DFT results

Compound  Space group  Theory  Heat of formation [eV atom⁻¹]  observed
orthorhombic Mg4Co7Ge  Amm2, #38  r2SCAN  0.0  -
Ba12Sr4Ca7BeMo8O48  Cm  HSE06  -2.7  -
monoclinic Sr3Ce4O9  C2/m, #12  r2SCAN  -3.4  -
monoclinic MnP2O7  P21, #4  r2SCAN+U  -2.2  -
orthorhombic PoO(TeO3)  Ima2, #46  r2SCAN+rVV10  -1.1  -
Mg23HgN16  P1  r2SCANh  -0.8  -
monoclinic PdRuSbTe3  Pm, #6  r2SCAN+rVV10  -0.3  -
double perovskite Lu2CoMnO6  -  HSE06  -2.7  -
orthorhombic LiTiSiO4  Cmcm, #63  HSE06  -2.9  -
TiV5W3Ag  Pmma  r2SCAN  0.0  -
tetragonal Zr2N2Te  I4/mmm, #139  HSE06  -1.5  -
triclinic La16In14SnRuO48  P-1, #2  r2SCANh  -2.8  -
cubic Ta3Ga2N  P4132, #213  r2SCAN  -0.6  -
tetragonal BaBeTe2  I-42d, #122  r2SCAN  -1.2  -
hexagonal UAl3  P63/mmc, #194  r2SCAN  -0.3  UAl3 (Pm-3m): formation enthalpy = -27.3 kcal/mol (298 K)
hexagonal LuCoO3  P63cm, #185  r2SCAN+U  -2.5  -
tetragonal BaCu2O4  I41/a, #88  r2SCAN+U  -1.4  -
orthorhombic CoSc2HfO6  Ibca, #73  r2SCAN+U+rVV10  -3.4  -
rhombohedral CdPoO3  R3c, #161  r2SCAN  -1.1  -
tetragonal Gd2YO3ClF2  P4/nmm, #129  r2SCAN+rVV10  -4.0  -
orthorhombic Hf2B2O7  Pnma, #62  HSE06  -3.1  -
orthorhombic KVO2(OH)2  Fdd2, #43  r2SCAN  -2.0  -
trigonal Ra2N  P-3m1, #164  r2SCAN+D4  -0.4  -
monoclinic KTaSiO5  C2/c, #15  r2SCAN  -2.9  -
monoclinic LiTa5O13  Pc, #7  r2SCAN  -3.0  -
rhombohedral SnGe17As2  R3m, #160  r2SCAN+rVV10  0.0  -
monoclinic Na7Ti12O28  Pm, #6  r2SCAN  -3.0  -
monoclinic BaRu2Ga5  C2/m, #12  r2SCAN  -0.5  -
tetragonal CsSc4Ir2Sn2  P4/mmm, #123  r2SCAN  -0.6  -
monoclinic Ta10Te5Se13  Cm, #8  r2SCAN+rVV10  -0.8  -
K2HfSi3O9  P63/m  r2SCAN  -3.1  -
tetragonal Cd2SbI  I-42d, #122  r2SCAN+rVV10  -0.3  -